alpha-Al2O3 (R-3c), Ga on Al's site next to Y on Al's site, charge -1, spin 1/2, about C1 symmetry, nucleus: O with 3 Al at 1.84 to 1.94 Å and 1 Ga at 1.94 Å, 1.94 Å from the atom with the most spin
functional: HSE06
remark: this charge is never the stable one
isotropic ¹⁷O HFCC: -123 MHz
electron–nuclear dipolar coupling constant T for ¹⁷O (A∥ = A_iso + 2T): -11.9 MHz
¹⁷O quadrupolar coupling constant CQ: 1.87 MHz
ηQ: 0.81
net spin within the atom's Voronoi cell: 0.079 electrons
s-orbital spin population in the atom's PAW sphere: 0.013 electrons

baddeleyite-type hafnia, lutetium on the hafnium site, charge +1, spin 1, about C1 symmetry, nucleus: O with 3 Hf at 2.05 to 2.17 Å, 3.86 Å from the atom with the most spin
functional: DD-PBE0 on HSE06 geometries
remark: a lower, rearranged state exists
isotropic ¹⁷O HFCC: -8.97 MHz
electron–nuclear dipolar coupling constant T for ¹⁷O (A∥ = A_iso + 2T): -11.4 MHz
¹⁷O quadrupolar coupling constant CQ: -2.30 MHz
net spin within the atom's Voronoi cell: 0.136 electrons

monoclinic zirconium dioxide (P2₁/c), scandium on the zirconium site, charge +1, spin 1, about C1 symmetry, nucleus: O with 3 Zr at 2.04 to 2.23 Å, 2.65 Å from the atom with the most spin
functional: DD-PBE0 on HSE06 geometries
remark: a lower, rearranged state exists
isotropic ¹⁷O HFCC: -6.89 MHz
electron–nuclear dipolar coupling constant T for ¹⁷O (A∥ = A_iso + 2T): -6.60 MHz
¹⁷O quadrupolar coupling constant CQ: -1.67 MHz
net spin within the atom's Voronoi cell: 0.080 electrons

rutile titania (P4₂/mnm), cobalt on the titanium site, charge 0, spin 1/2, about C1 symmetry, nucleus: O with 3 Ti at 1.92 to 2.01 Å, 4.05 Å from the atom with the most spin
functional: r2SCAN on HSE06 geometries
remark: a lower, rearranged state exists; in a test radical the isotropic part was over 25% off the all-electron value
isotropic ¹⁷O HFCC: -0.74 MHz
electron–nuclear dipolar coupling constant T for ¹⁷O (A∥ = A_iso + 2T): -0.81 MHz

α-quartz silicon dioxide (P3₂21), boron on the silicon site complexed with lithium at an interstitial site, charge +1, spin 1/2, about C1 symmetry, nucleus: O with 2 Si at 1.60 to 1.63 Å, 2.51 Å from the atom with the most spin
functional: r2SCAN on HSE06 geometries
remark: in a test radical the isotropic part was over 25% off the all-electron value
isotropic ¹⁷O HFCC: -8.65 MHz
electron–nuclear dipolar coupling constant T for ¹⁷O (A∥ = A_iso + 2T): -16.7 MHz

HfZrO4 (Pc), Sc on Hf's site, polar orthorhombic phase, Hf and Zr in alternate (001) planes, charge +1, spin 1, about C1 symmetry, nucleus: O with 2 Zr at 2.03 to 2.26 Å and 1 Hf at 2.12 Å, 2.57 Å from the atom with the most spin
functional: DD-PBE0 on HSE06 geometries
remark: a lower, rearranged state exists
isotropic ¹⁷O HFCC: -6.74 MHz
electron–nuclear dipolar coupling constant T for ¹⁷O (A∥ = A_iso + 2T): -8.72 MHz
¹⁷O quadrupolar coupling constant CQ: 2.08 MHz
net spin within the atom's Voronoi cell: 0.102 electrons

cubic yttria (Ia-3), iron on the yttrium site, charge +2, spin 3/2, on the Y site with 6 O at a mean 2.28 Å, about S6 symmetry, nucleus: O with 1 Fe at 1.94 Å and 3 Y at 2.39 to 2.42 Å, 1.94 Å from the atom with the most spin, mean of 6 alike
functional: DD-PBE0 on HSE06 geometries
isotropic ¹⁷O HFCC: -4.70 MHz
electron–nuclear dipolar coupling constant T for ¹⁷O (A∥ = A_iso + 2T): 7.25 MHz
¹⁷O quadrupolar coupling constant CQ: -7.50 MHz
net spin within the atom's Voronoi cell: -0.058 electrons

rutile germania, aluminum on the germanium site complexed with nitrogen on the oxygen site, charge +1, spin 1/2, about C1 symmetry, nucleus: O with 3 Ge at 1.88 to 1.92 Å, 2.98 Å from the atom with the most spin
functional: r2SCAN on HSE06 geometries
remark: this charge is never the stable one; in a test radical the isotropic part was over 25% off the all-electron value
isotropic ¹⁷O HFCC: -2.56 MHz
electron–nuclear dipolar coupling constant T for ¹⁷O (A∥ = A_iso + 2T): -1.91 MHz

monoclinic gallium(III) oxide, palladium on the gallium site, charge -1, spin 1, on the Ga site with 6 O at a mean 2.00 Å, about Cs symmetry, nucleus: O with 3 Ga at 1.84 to 2.03 Å and 1 Pd at 2.17 Å, 2.17 Å from the atom with the most spin, mean of 3 alike
functional: DD-PBE0 on HSE06 geometries
isotropic ¹⁷O HFCC: -31.9 MHz
electron–nuclear dipolar coupling constant T for ¹⁷O (A∥ = A_iso + 2T): -7.48 MHz
¹⁷O quadrupolar coupling constant CQ: -2.86 MHz
net spin within the atom's Voronoi cell: 0.082 electrons